Computed values

With r²SCAN, with a core hole, we obtain for RhCd (Pm-3m) (element: Rh) a mean Rh 3d5/2 binding energy with a core hole of 305.76 eV and a range of the Rh 3d5/2 binding energies over the sites of 0.00 eV.

With r²SCAN, with a core hole, we obtain for PRhSi (#216) (element: Rh) a mean Rh 3d5/2 binding energy with a core hole of 308.17 eV and a range of the Rh 3d5/2 binding energies over the sites of 0.00 eV.